Computed values

With r2SCAN on HSE06 geometries, we obtain for the La_Hf–Nb_Hf center in monoclinic HfO2 (charge -1, spin 1/2, about C1 symmetry, nucleus: O with 1 Hf at 2.01 Å, 1 Nb at 2.02 Å and 1 La at 2.39 Å, 2.02 Å from the atom with the most spin) a ¹⁷O nuclear quadrupole coupling e²Qq/h of -1.98 MHz and a net unpaired spin inside the atomic Voronoi polyhedron of 0.041 electrons.

Calculations on a Cr_Zr center in monoclinic ZrO2 [P21/c] (charge 0, spin 1, about C1 symmetry, nucleus: O with 3 Zr at 2.06 to 2.15 Å, 2.8 Å from the atom with the most spin) with r2SCAN on HSE06 geometries yield a ¹⁷O nuclear quadrupole coupling e²Qq/h of 1.92 MHz and a net unpaired spin inside the atomic Voronoi polyhedron of 0.009 electrons.